Simulation summary

DFT-HSE06 run on cubic boron nitride (F4̄3m), Fe_B defect, charge -1, spin 2, about D2d symmetry, nucleus: B with 4 N at 1.51 to 1.59 Å, 2.59 Å from the atom with the most spin, mean of 4 alike finished: quadrupole coupling eQVzz/h of ¹¹B = -0.56 MHz, field-gradient asymmetry η = 0.50, net spin on the atom (in its Voronoi cell) = 0.015 electrons, net s spin on the atom (in its PAW sphere) = 0.002 electrons, net p spin on the atom (in its PAW sphere) = 0.003 electrons